First-principles data

## SnGe (P2/c)
r2SCAN results
smallest separation between any tin atom and another atom: 2.845 angstrom